Relaxed structures from a DFT study of Sc on Al's site next to a vacancy of N in AlN (P63mc)

They can include metastable forms and reference structures, such as a clean host or a free molecule. Learned potentials proposed many of the starting structures, and made any amorphous part.

A periodic cell (Al149N149Sc, charge +1), relaxed in HSE06:
299
Lattice="15.5237 0 0 -7.7618 13.4439 0 0 0 14.9044" pbc="T T T"
Al 7.761 9.856 0.02
N -0.001 1.802 1.892
N 3.109 1.799 1.893
N 6.209 1.791 1.896
N 9.313 1.791 1.896
N 12.413 1.799 1.893
N -1.554 4.485 1.894
N 1.553 4.485 1.894
N 4.658 4.479 1.893
N 7.761 4.478 1.896
N 10.865 4.479 1.893
N -3.107 7.171 1.896
N -0.001 7.172 1.895
N 3.105 7.171 1.896
N 6.209 7.158 1.887
N 9.313 7.158 1.887
N -4.646 9.865 1.888
N -1.55 9.862 1.893
N 1.549 9.862 1.893
N 4.645 9.865 1.888
N -3.106 12.549 1.9
N -0.001 12.548 1.896
N 3.104 12.549 1.9
N -6.197 12.569 1.896
N 6.196 12.569 1.896
N 7.761 9.877 1.994
Al 7.761 11.712 2.369
Al 1.557 0.926 2.47
Al 4.659 0.9 2.48
Al 7.761 0.896 2.481
Al 10.863 0.9 2.48
Al 13.966 0.926 2.47
Al -0.001 3.598 2.479
Al 3.106 3.592 2.479
Al 6.209 3.583 2.481
Al 9.314 3.583 2.481
Al 12.417 3.592 2.479
Al -1.552 6.277 2.481
Al 1.55 6.277 2.481
Al 4.652 6.266 2.481
Al 7.761 6.266 2.481
Al 10.871 6.266 2.481
Al 6.163 8.934 2.466
Al 9.359 8.934 2.466
Al -3.093 8.961 2.48
Al -0.001 8.963 2.48
Al 3.092 8.961 2.48
Al -4.649 11.649 2.474
Al 4.648 11.649 2.474
Al -1.55 11.651 2.48
Al 1.549 11.651 2.48
N 6.106 8.899 4.348
N 9.417 8.899 4.348
N 1.548 0.92 4.37
N 4.651 0.893 4.38
N 7.761 0.894 4.379
N 10.871 0.893 4.38
N 13.974 0.92 4.37
N -0.001 3.594 4.377
N 3.1 3.585 4.378
N 6.207 3.58 4.38
N 9.315 3.58 4.38
N 12.422 3.585 4.378
N -1.55 6.274 4.379
N 1.549 6.274 4.379
N 4.642 6.253 4.379
N 7.761 6.27 4.381
N 10.88 6.253 4.379
N -3.081 8.96 4.378
N -0.001 8.963 4.378
N 3.079 8.96 4.378
N -4.684 11.643 4.378
N 4.683 11.643 4.378
N -1.557 11.651 4.38
N 1.556 11.651 4.38
Sc 7.761 9.92 4.863
Al -0.001 1.817 4.97
Al 3.114 1.807 4.969
Al 6.21 1.79 4.967
Al 9.312 1.79 4.967
Al 12.409 1.807 4.969
Al -1.553 4.487 4.967
Al 1.552 4.487 4.967
Al 4.653 4.471 4.969
Al 7.761 4.473 4.967
Al 10.869 4.471 4.969
Al 6.189 7.133 4.972
Al 9.334 7.133 4.972
Al -3.1 7.165 4.966
Al -0.001 7.171 4.966
Al 3.098 7.165 4.966
Al -4.617 9.841 4.975
Al 4.615 9.841 4.975
Al -1.542 9.858 4.97
Al 1.541 9.858 4.97
Al -3.102 12.55 4.968
Al -0.001 12.549 4.967
Al 3.101 12.55 4.968
Al -6.175 12.614 4.968
Al 6.173 12.614 4.968
N -6.222 12.546 6.849
N 6.22 12.546 6.849
N -0.001 1.795 6.863
N 3.101 1.79 6.864
N 6.207 1.789 6.863
N 9.315 1.789 6.863
N 12.421 1.79 6.864
N -1.553 4.481 6.864
N 1.552 4.481 6.864
N 4.656 4.477 6.866
N 7.761 4.479 6.865
N 10.867 4.477 6.866
N -3.106 7.17 6.865
N -0.001 7.171 6.864
N 3.105 7.17 6.865
N 6.208 7.167 6.868
N 9.315 7.167 6.868
N -4.656 9.857 6.867
N -1.552 9.859 6.867
N 1.551 9.859 6.867
N 4.654 9.857 6.867
N 7.761 9.868 6.918
N -3.112 12.545 6.862
N -0.001 12.547 6.863
N 3.111 12.545 6.862
Al 1.55 0.906 7.459
Al 4.657 0.896 7.453
Al 7.761 0.895 7.451
Al 10.866 0.896 7.453
Al 13.972 0.906 7.459
Al -0.001 3.592 7.454
Al 3.103 3.586 7.454
Al 6.209 3.582 7.452
Al 9.313 3.582 7.452
Al 12.419 3.586 7.454
Al -1.552 6.275 7.451
Al 1.551 6.275 7.451
Al 4.653 6.27 7.456
Al 7.761 6.27 7.456
Al 10.869 6.27 7.456
Al -3.1 8.959 7.458
Al -0.001 8.962 7.454
Al 3.099 8.959 7.458
Al 6.201 8.954 7.468
Al 9.322 8.954 7.468
Al -4.656 11.646 7.456
Al 4.654 11.646 7.456
Al -1.552 11.651 7.452
Al 1.551 11.651 7.452
Al 7.761 11.659 7.487
N 4.655 0.895 9.348
N 7.761 0.896 9.348
N 10.867 0.895 9.348
N -0.001 3.585 9.349
N 3.103 3.584 9.349
N 6.209 3.584 9.349
N 9.314 3.584 9.349
N 12.419 3.584 9.349
N -1.553 6.274 9.348
N 1.552 6.274 9.348
N -1.555 11.653 9.348
N 1.553 11.653 9.348
N 1.551 0.893 9.351
N 13.971 0.893 9.351
N 4.656 6.273 9.352
N 7.761 6.274 9.354
N 10.866 6.273 9.352
N -3.106 8.964 9.353
N -0.001 8.963 9.35
N 3.105 8.964 9.353
N 6.205 8.961 9.362
N 9.317 8.961 9.362
N -4.664 11.653 9.351
N 4.663 11.653 9.351
N 7.761 11.66 9.369
Al -0.001 1.796 9.939
Al 3.106 1.794 9.937
Al 6.21 1.792 9.935
Al 9.313 1.792 9.935
Al 12.416 1.794 9.937
Al -1.553 4.483 9.935
Al 1.552 4.483 9.935
Al 4.657 4.48 9.936
Al 7.761 4.479 9.935
Al 10.865 4.48 9.936
Al -3.105 7.169 9.937
Al -0.001 7.17 9.935
Al 3.103 7.169 9.937
Al 6.208 7.167 9.944
Al 9.315 7.167 9.944
Al -4.656 9.858 9.945
Al -1.552 9.86 9.936
Al 1.551 9.86 9.936
Al 4.655 9.858 9.945
Al 7.761 9.857 9.941
Al -3.105 12.549 9.936
Al -0.001 12.548 9.935
Al 3.103 12.549 9.936
Al -6.208 12.551 9.954
Al 6.207 12.551 9.954
N -0.001 1.795 11.835
N 3.104 1.793 11.833
N 6.209 1.792 11.832
N 9.314 1.792 11.832
N 12.418 1.793 11.833
N -1.553 4.483 11.832
N 1.552 4.483 11.832
N 4.657 4.481 11.832
N 7.761 4.48 11.832
N 10.865 4.481 11.832
N -3.105 7.171 11.833
N -0.001 7.171 11.832
N 3.104 7.171 11.833
N 6.209 7.173 11.842
N 9.313 7.173 11.842
N -4.66 9.86 11.844
N -1.553 9.861 11.833
N 1.552 9.861 11.833
N 4.658 9.86 11.844
N 7.761 9.862 11.846
N -3.106 12.548 11.833
N -0.001 12.548 11.832
N 3.104 12.548 11.833
N -6.212 12.549 11.851
N 6.21 12.549 11.851
Al 1.553 0.904 12.42
Al 4.658 0.898 12.418
Al 7.761 0.897 12.418
Al 10.864 0.898 12.418
Al 13.969 0.904 12.42
Al -0.001 3.591 12.417
Al 3.104 3.588 12.417
Al 6.209 3.585 12.418
Al 9.313 3.585 12.418
Al 12.418 3.588 12.417
Al -1.552 6.276 12.418
Al 1.551 6.276 12.418
Al 4.654 6.273 12.418
Al 7.761 6.27 12.419
Al 10.868 6.273 12.418
Al -3.102 8.962 12.418
Al -0.001 8.963 12.417
Al 3.101 8.962 12.418
Al 6.21 8.963 12.429
Al 9.312 8.963 12.429
Al 7.761 11.65 12.433
Al -4.652 11.653 12.422
Al -1.552 11.652 12.418
Al 1.55 11.652 12.418
Al 4.651 11.653 12.422
N 1.552 0.905 14.319
N 4.657 0.897 14.317
N 7.761 0.897 14.317
N 10.865 0.897 14.317
N 13.97 0.905 14.319
N -0.001 3.591 14.315
N 3.104 3.589 14.314
N 6.209 3.585 14.316
N 9.314 3.585 14.316
N 12.418 3.589 14.314
N -1.553 6.276 14.316
N 1.551 6.276 14.316
N 4.654 6.274 14.315
N 7.761 6.271 14.315
N 10.868 6.274 14.315
N -3.103 8.963 14.315
N -0.001 8.964 14.314
N 3.102 8.963 14.315
N 6.214 8.967 14.34
N 9.308 8.967 14.34
N -4.654 11.655 14.321
N -1.553 11.653 14.317
N 1.551 11.653 14.317
N 4.653 11.655 14.321
N 7.761 11.652 14.353
Al -0.001 1.804 14.897
Al 3.11 1.801 14.898
Al 6.21 1.794 14.901
Al 9.312 1.794 14.901
Al 12.412 1.801 14.898
Al -1.554 4.486 14.9
Al 1.553 4.486 14.9
Al 4.657 4.481 14.899
Al 7.761 4.478 14.902
Al 10.865 4.481 14.899
Al -3.104 7.17 14.901
Al -0.001 7.172 14.901
Al 3.103 7.17 14.901
Al 6.208 7.16 14.896
Al 9.314 7.16 14.896
Al -4.648 9.861 14.897
Al -1.55 9.86 14.899
Al 1.549 9.86 14.899
Al 4.647 9.861 14.897
Al -0.001 12.549 14.901
Al -6.196 12.562 14.885
Al -3.099 12.551 14.903
Al 3.098 12.551 14.903
Al 6.195 12.562 14.885

A periodic cell (Al149N149Sc, net moment 1 μB), relaxed in HSE06:
299
Lattice="15.5237 0 0 -7.7618 13.4439 0 0 0 14.9044" pbc="T T T"
Al -0.008 1.803 0.003
Al 3.102 1.801 -0.001
Al 6.216 1.804 0.003
Al 9.318 1.79 0.003
Al 12.421 1.786 0.001
Al 10.856 4.448 0.005
Al -1.561 4.48 -0.001
Al 1.546 4.487 -0.001
Al 4.652 4.484 -0.001
Al 7.754 4.469 0.002
Al 3.096 7.172 -0.001
Al 1.549 9.866 0
Al 4.643 9.86 0.003
Al 7.733 9.852 0.003
Al 3.11 12.549 0.001
Al 6.211 12.547 0.001
Al -6.218 12.575 0.003
Al 0.023 12.573 0.005
N -0.004 1.797 1.901
N 3.103 1.796 1.899
N 6.212 1.795 1.902
N 9.316 1.791 1.901
N 12.419 1.791 1.899
N -1.557 4.484 1.896
N 1.548 4.484 1.897
N 4.654 4.483 1.898
N 7.76 4.477 1.902
N 10.865 4.476 1.902
N -3.111 7.178 1.874
N -0.006 7.173 1.894
N 3.099 7.172 1.898
N 6.205 7.17 1.899
N 9.308 7.163 1.898
N -1.562 9.86 1.876
N 1.548 9.861 1.896
N 4.651 9.86 1.901
N 7.756 9.858 1.903
N 3.106 12.548 1.899
N 6.209 12.547 1.9
N -6.212 12.552 1.903
N -3.102 12.556 1.898
N 0.004 12.551 1.902
N -4.649 9.854 1.975
Al 1.55 0.9 2.487
Al 4.657 0.902 2.486
Al 7.762 0.899 2.489
Al 10.867 0.895 2.486
Al 13.971 0.895 2.486
Al -0.003 3.588 2.484
Al 3.101 3.588 2.483
Al 6.206 3.587 2.487
Al 9.311 3.583 2.488
Al 12.418 3.583 2.486
Al -1.558 6.276 2.475
Al 1.547 6.276 2.482
Al 4.653 6.275 2.483
Al 7.756 6.271 2.486
Al 10.86 6.273 2.478
Al -3.097 8.958 2.511
Al -0.005 8.966 2.476
Al 3.1 8.963 2.484
Al 6.205 8.962 2.487
Al 9.309 8.957 2.492
Al -4.656 11.658 2.492
Al -1.555 11.657 2.479
Al 1.553 11.653 2.486
Al 4.658 11.651 2.486
Al 7.763 11.65 2.487
N 1.551 0.898 4.385
N 4.657 0.898 4.385
N 7.761 0.897 4.385
N 10.867 0.896 4.383
N 13.971 0.896 4.383
N -0.002 3.587 4.382
N 3.102 3.587 4.381
N 6.207 3.586 4.384
N 9.313 3.585 4.385
N 12.419 3.584 4.383
N -1.557 6.275 4.376
N 1.549 6.276 4.38
N 4.654 6.274 4.381
N 7.76 6.273 4.385
N 10.868 6.275 4.38
N -3.094 8.956 4.399
N -0.003 8.965 4.376
N 3.102 8.963 4.382
N 6.207 8.962 4.385
N 9.307 8.957 4.393
N -1.553 11.649 4.381
N -4.656 11.659 4.393
N 1.553 11.651 4.383
N 4.657 11.651 4.383
N 7.763 11.65 4.388
Al -0.001 1.793 4.968
Al 3.104 1.794 4.968
Al 6.209 1.794 4.969
Al 9.315 1.792 4.969
Al 12.419 1.791 4.968
Al -1.554 4.482 4.966
Al 1.551 4.483 4.967
Al 4.655 4.482 4.968
Al 7.76 4.481 4.969
Al 10.866 4.481 4.966
Al -3.105 7.167 4.978
Al -0.003 7.172 4.964
Al 3.102 7.17 4.967
Al 6.207 7.17 4.968
Al 9.312 7.169 4.973
Al -4.659 9.859 4.96
Al -1.55 9.86 4.978
Al 1.551 9.859 4.966
Al 4.655 9.859 4.968
Al 7.76 9.857 4.974
Al -6.209 12.549 4.974
Al -3.105 12.549 4.973
Al 0 12.548 4.967
Al 3.106 12.547 4.969
Al 6.21 12.547 4.969
N 0 1.792 6.866
N 3.105 1.793 6.865
N 6.21 1.793 6.866
N 9.315 1.791 6.866
N 12.42 1.791 6.865
N -1.552 4.482 6.864
N 1.552 4.482 6.865
N 4.656 4.482 6.865
N 7.761 4.48 6.866
N 10.867 4.48 6.864
N -3.104 7.169 6.875
N -0.001 7.17 6.863
N 3.104 7.17 6.865
N 6.208 7.169 6.865
N 9.315 7.17 6.874
N -4.655 9.857 6.867
N -1.552 9.858 6.875
N 1.552 9.858 6.864
N 4.657 9.858 6.866
N 7.764 9.856 6.874
N -6.207 12.546 6.874
N -3.104 12.546 6.874
N 0.001 12.547 6.865
N 3.106 12.547 6.865
N 6.21 12.547 6.866
Al 7.762 0.896 7.45
Al 9.314 3.584 7.45
Al 12.42 3.583 7.449
Al 1.552 6.273 7.45
Al 1.554 11.651 7.45
Al 1.553 0.897 7.452
Al 4.657 0.898 7.451
Al 10.868 0.895 7.451
Al 13.972 0.895 7.452
Al 0 3.584 7.45
Al 3.104 3.585 7.452
Al 6.208 3.585 7.451
Al -1.55 6.272 7.453
Al 4.656 6.273 7.452
Al 7.76 6.272 7.451
Al 10.867 6.27 7.454
Al -3.107 8.964 7.459
Al 0.002 8.961 7.453
Al 3.105 8.962 7.45
Al 6.209 8.961 7.452
Al 9.32 8.964 7.461
Al -4.656 11.645 7.461
Al -1.55 11.652 7.454
Al 4.658 11.651 7.452
Al 7.762 11.651 7.453
N 1.554 0.896 9.348
N 4.657 0.898 9.347
N 7.763 0.896 9.346
N 10.868 0.895 9.348
N 13.973 0.894 9.349
N 0.001 3.584 9.348
N 3.105 3.585 9.35
N 6.208 3.585 9.348
N 9.314 3.583 9.346
N 12.421 3.582 9.346
N -1.549 6.271 9.35
N 1.553 6.273 9.348
N 4.657 6.273 9.35
N 7.76 6.272 9.347
N 3.106 8.961 9.348
N 6.21 8.96 9.348
N 1.555 11.651 9.347
N 4.659 11.65 9.349
N 7.762 11.651 9.348
N 10.869 6.269 9.35
N -3.105 8.962 9.367
N 0.004 8.96 9.35
N 9.326 8.965 9.37
N -4.654 11.639 9.37
N -1.547 11.65 9.351
Al 0.001 1.791 9.935
Al 3.105 1.793 9.937
Al 6.211 1.793 9.934
Al 9.316 1.791 9.933
Al 12.421 1.79 9.934
Al -1.551 4.476 9.933
Al 1.553 4.48 9.935
Al 4.657 4.481 9.936
Al 7.762 4.479 9.934
Al 10.867 4.475 9.933
Al -3.102 7.162 9.932
Al 0.003 7.168 9.934
Al 3.105 7.17 9.935
Al 6.209 7.169 9.937
Al 9.314 7.162 9.932
Al -1.545 9.859 9.932
Al 1.557 9.86 9.933
Al 4.658 9.858 9.935
Al 7.76 9.86 9.934
Al -6.212 12.548 9.934
Al 0.006 12.55 9.933
Al 3.107 12.547 9.935
Al 6.211 12.546 9.937
Al -3.098 12.552 9.932
Al -4.648 9.853 9.978
N -0.001 1.793 11.832
N 3.105 1.793 11.834
N 6.214 1.795 11.83
N 9.317 1.79 11.83
N 12.421 1.789 11.832
N -1.552 4.474 11.831
N 1.551 4.482 11.833
N 4.656 4.481 11.834
N 7.761 4.476 11.83
N 10.867 4.471 11.827
N -3.098 7.152 11.834
N 0.001 7.169 11.833
N 3.103 7.171 11.833
N 6.208 7.169 11.834
N 9.311 7.152 11.822
N -1.535 9.86 11.835
N 1.558 9.861 11.831
N 4.656 9.859 11.832
N 7.756 9.861 11.825
N 3.108 12.547 11.832
N 6.211 12.546 11.834
N -6.215 12.551 11.825
N -3.091 12.559 11.822
N 0.009 12.551 11.827
N -4.637 9.847 11.933
Al 1.55 0.899 12.423
Al 4.662 0.906 12.422
Al 7.765 0.899 12.419
Al 10.868 0.895 12.419
Al 13.973 0.894 12.42
Al 0 3.582 12.42
Al 3.103 3.586 12.421
Al 6.209 3.585 12.42
Al 9.313 3.58 12.419
Al 12.418 3.579 12.418
Al -1.544 6.26 12.415
Al 1.553 6.273 12.421
Al 4.655 6.274 12.421
Al 7.756 6.264 12.422
Al 10.857 6.26 12.417
Al -3.051 8.929 12.438
Al 9.281 8.933 12.421
Al 0.015 8.961 12.415
Al 3.107 8.963 12.42
Al 6.205 8.962 12.423
Al 7.764 11.65 12.422
Al -4.648 11.695 12.421
Al -1.546 11.665 12.418
Al 1.556 11.655 12.419
Al 4.659 11.651 12.42
N 1.538 0.922 14.319
N 4.667 0.931 14.318
N 7.769 0.911 14.317
N 10.868 0.895 14.318
N 13.971 0.895 14.319
N -0.008 3.594 14.317
N 3.098 3.594 14.318
N 6.203 3.588 14.317
N 9.305 3.571 14.317
N 12.418 3.576 14.317
N 7.736 6.247 14.318
N 10.829 6.214 14.309
N -1.564 6.276 14.311
N 1.54 6.281 14.318
N 4.645 6.275 14.318
N 9.193 8.89 14.285
N -0.008 8.972 14.312
N 3.093 8.964 14.317
N 6.179 8.961 14.319
N -1.52 11.713 14.309
N 1.559 11.656 14.317
N 4.657 11.651 14.319
N 7.762 11.651 14.32
N -4.655 11.791 14.285
Sc -4.537 9.79 14.802
Al -3.151 7.141 14.861
Al 9.287 7.139 14.9
Al -0.014 7.178 14.902
Al 6.2 7.168 14.903
Al -1.551 9.913 14.864
Al -3.092 12.586 14.9

A periodic cell (Al149N149Sc, charge -1, net moment 2 μB), relaxed in HSE06:
299
Lattice="15.5237 0 0 -7.7618 13.4439 0 0 0 14.9044" pbc="T T T"
Al -0.008 1.804 0.002
Al 6.216 1.8 0.003
Al 9.317 1.79 0.004
Al 12.42 1.79 0.003
Al -1.565 4.495 0.003
Al 1.544 4.488 0.001
Al 4.654 4.483 0
Al 7.758 4.471 0.003
Al 10.864 4.466 0.007
Al -3.134 7.227 0.004
Al -0.022 7.182 0.004
Al 3.094 7.173 0.001
Al -1.617 9.855 0.004
Al 1.534 9.862 0.003
Al 4.642 9.859 0.002
Al 3.107 12.547 0.003
Al 6.213 12.545 -0.001
Al 0.011 12.557 0.007
N -0.002 1.794 1.901
N 3.105 1.795 1.899
N 6.213 1.796 1.903
N 9.317 1.79 1.903
N 12.42 1.789 1.902
N -1.55 4.474 1.901
N 1.551 4.482 1.9
N 4.656 4.481 1.9
N 7.76 4.475 1.903
N 10.863 4.467 1.906
N -3.101 7.13 1.936
N 0 7.17 1.904
N 3.103 7.17 1.9
N 6.207 7.168 1.899
N 9.31 7.159 1.901
N -1.517 9.874 1.936
N 1.559 9.86 1.901
N 4.655 9.859 1.901
N 7.756 9.856 1.899
N 3.108 12.547 1.902
N 6.211 12.546 1.899
N -6.211 12.553 1.899
N -3.098 12.555 1.901
N 0.01 12.557 1.906
N -4.657 9.858 2.002
Al 1.553 0.896 2.482
Al 4.658 0.897 2.483
Al 7.764 0.899 2.489
Al 10.868 0.895 2.487
Al 13.973 0.894 2.484
Al 0 3.584 2.485
Al 3.103 3.585 2.483
Al 6.208 3.585 2.487
Al 9.313 3.581 2.489
Al 12.42 3.583 2.487
Al -1.55 6.264 2.494
Al 1.55 6.274 2.484
Al 4.656 6.274 2.483
Al 7.761 6.271 2.483
Al 10.864 6.265 2.489
Al -3.092 8.955 2.455
Al 0.009 8.964 2.494
Al 3.105 8.963 2.485
Al 6.21 8.962 2.482
Al 9.318 8.96 2.485
Al -4.654 11.648 2.486
Al 7.768 11.647 2.48
Al -1.546 11.657 2.489
Al 1.554 11.651 2.487
Al 4.66 11.65 2.484
N 1.552 0.899 4.383
N 4.658 0.902 4.384
N 7.764 0.899 4.387
N 10.868 0.895 4.386
N 13.972 0.895 4.384
N 0.002 3.583 4.384
N 3.104 3.586 4.382
N 6.208 3.585 4.385
N 9.312 3.581 4.387
N 12.42 3.581 4.386
N -1.542 6.265 4.393
N 1.556 6.271 4.383
N 4.656 6.273 4.382
N 7.757 6.269 4.384
N 10.861 6.267 4.391
N -3.089 8.953 4.384
N 0.012 8.958 4.393
N 3.107 8.961 4.384
N 6.206 8.961 4.383
N 9.302 8.953 4.392
N -4.656 11.666 4.392
N -1.55 11.659 4.391
N 1.556 11.651 4.386
N 4.658 11.651 4.384
N 7.762 11.65 4.382
Al -4.651 9.855 4.931
Al 0.001 1.792 4.968
Al 3.105 1.793 4.966
Al 6.21 1.793 4.969
Al 9.315 1.791 4.972
Al 12.42 1.791 4.97
Al -1.551 4.477 4.972
Al 1.553 4.48 4.969
Al 4.656 4.481 4.969
Al 7.761 4.48 4.969
Al 10.866 4.478 4.969
Al -3.102 7.168 4.958
Al 0.004 7.167 4.971
Al 3.105 7.169 4.969
Al 6.208 7.169 4.966
Al 9.311 7.167 4.969
Al -1.55 9.856 4.958
Al 1.556 9.858 4.972
Al 4.658 9.858 4.968
Al 7.761 9.856 4.967
Al -6.208 12.548 4.967
Al 0.002 12.548 4.969
Al 3.106 12.547 4.97
Al 6.212 12.546 4.966
Al -3.104 12.551 4.969
N -4.658 9.859 6.846
N -0.001 1.793 6.866
N 3.104 1.794 6.865
N 6.21 1.793 6.867
N 9.315 1.791 6.869
N 12.419 1.791 6.868
N -1.552 4.477 6.868
N 1.552 4.481 6.867
N 4.656 4.481 6.867
N 7.761 4.479 6.867
N 10.867 4.476 6.866
N -3.104 7.166 6.861
N 0.003 7.168 6.867
N 3.105 7.17 6.867
N 6.207 7.169 6.865
N 9.311 7.166 6.866
N -1.549 9.859 6.861
N 1.556 9.86 6.868
N 4.656 9.859 6.866
N 7.758 9.859 6.866
N 0.004 12.549 6.866
N 3.106 12.548 6.868
N 6.208 12.548 6.865
N -6.212 12.55 6.866
N -3.103 12.551 6.866
Al -1.552 6.273 7.446
Al 10.867 6.272 7.444
Al -3.108 8.964 7.436
Al 0 8.962 7.446
Al 9.317 8.964 7.441
Al -4.657 11.647 7.441
Al -1.551 11.651 7.444
Al 7.761 11.651 7.448
Al 1.552 0.897 7.451
Al 4.657 0.897 7.451
Al 7.762 0.896 7.454
Al 10.867 0.895 7.455
Al 13.972 0.895 7.453
Al 0 3.584 7.454
Al 3.104 3.585 7.454
Al 6.209 3.585 7.453
Al 9.314 3.584 7.454
Al 12.419 3.584 7.454
Al 1.552 6.273 7.455
Al 4.656 6.274 7.454
Al 7.76 6.273 7.451
Al 3.104 8.962 7.454
Al 6.208 8.961 7.451
Al 1.553 11.651 7.454
Al 4.658 11.651 7.453
N 1.551 0.901 9.346
N 4.656 0.901 9.345
N 6.208 3.585 9.35
N -1.55 6.273 9.341
N 7.757 6.271 9.345
N 10.866 6.27 9.337
N -3.111 8.966 9.337
N 0.001 8.96 9.341
N 6.204 8.96 9.346
N 9.312 8.961 9.341
N -4.658 11.653 9.341
N -1.55 11.652 9.337
N 7.758 11.653 9.342
N 7.762 0.896 9.35
N 10.867 0.896 9.352
N 13.971 0.896 9.35
N -0.001 3.586 9.351
N 3.103 3.586 9.352
N 9.314 3.584 9.35
N 12.419 3.584 9.351
N 1.552 6.273 9.352
N 4.655 6.274 9.352
N 3.103 8.962 9.351
N 1.552 11.651 9.351
N 4.656 11.651 9.35
Al -0.001 1.794 9.938
Al 3.104 1.792 9.938
Al 6.209 1.792 9.937
Al 9.313 1.792 9.939
Al 12.419 1.793 9.939
Al -1.555 4.485 9.938
Al 1.551 4.482 9.94
Al 4.656 4.481 9.939
Al 7.761 4.481 9.937
Al 10.866 4.484 9.939
Al -3.106 7.172 9.922
Al -0.003 7.171 9.935
Al 3.103 7.17 9.94
Al 6.209 7.17 9.938
Al 9.315 7.165 9.925
Al -4.662 9.861 9.939
Al -1.555 9.858 9.922
Al 1.547 9.858 9.938
Al 4.655 9.858 9.938
Al 7.759 9.859 9.928
Al -6.212 12.549 9.928
Al -3.101 12.548 9.925
Al -0.003 12.545 9.939
Al 3.103 12.547 9.939
Al 6.209 12.547 9.938
N -0.004 1.798 11.834
N 3.104 1.794 11.835
N 6.212 1.795 11.832
N 9.315 1.792 11.835
N 12.418 1.793 11.836
N -1.555 4.484 11.835
N 1.55 4.483 11.837
N 4.655 4.482 11.836
N 7.76 4.477 11.832
N 10.866 4.482 11.833
N -3.101 7.162 11.807
N -0.003 7.171 11.832
N 3.101 7.17 11.837
N 6.207 7.169 11.835
N 9.311 7.153 11.813
N -4.684 9.874 11.84
N -1.544 9.858 11.807
N 1.548 9.859 11.835
N 4.65 9.859 11.834
N 7.745 9.862 11.817
N -0.001 12.547 11.833
N 3.103 12.547 11.836
N 6.207 12.549 11.834
N -6.221 12.56 11.817
N -3.092 12.558 11.813
Al 1.548 0.9 12.424
Al 4.66 0.897 12.423
Al 7.761 0.894 12.423
Al 10.866 0.896 12.423
Al 13.971 0.897 12.422
Al -0.005 3.59 12.424
Al 3.102 3.586 12.424
Al 6.209 3.585 12.423
Al 9.315 3.586 12.423
Al 12.416 3.588 12.423
Al -1.561 6.281 12.423
Al 1.545 6.277 12.425
Al 4.654 6.275 12.424
Al 7.762 6.27 12.423
Al 10.87 6.284 12.43
Al 9.287 8.941 12.409
Al -3.102 8.96 12.445
Al -0.011 8.966 12.423
Al 3.098 8.964 12.424
Al 6.204 8.964 12.424
Al -1.56 11.642 12.43
Al 7.765 11.649 12.417
Al -4.653 11.684 12.409
Al 1.548 11.652 12.423
Al 4.656 11.651 12.422
N 1.537 0.922 14.319
N 4.67 0.927 14.319
N 7.769 0.905 14.321
N 10.869 0.894 14.321
N 13.97 0.896 14.32
N -0.011 3.597 14.321
N 3.098 3.593 14.32
N 6.205 3.587 14.32
N 9.31 3.574 14.321
N 12.419 3.578 14.321
N 7.741 6.246 14.319
N 10.85 6.232 14.322
N -1.571 6.286 14.319
N 1.539 6.281 14.322
N 4.646 6.275 14.32
N 9.193 8.884 14.271
N -0.02 8.972 14.319
N 3.089 8.965 14.321
N 6.179 8.962 14.319
N -1.526 11.686 14.322
N 1.558 11.655 14.321
N 4.656 11.652 14.32
N 7.761 11.651 14.316
N -4.65 11.795 14.271
Sc -4.481 9.756 14.767
Al 3.103 1.796 14.901
Al 9.3 7.146 14.899
Al 6.205 7.169 14.901
Al 7.748 9.848 14.9
Al -6.207 12.564 14.9
Al -3.091 12.571 14.899
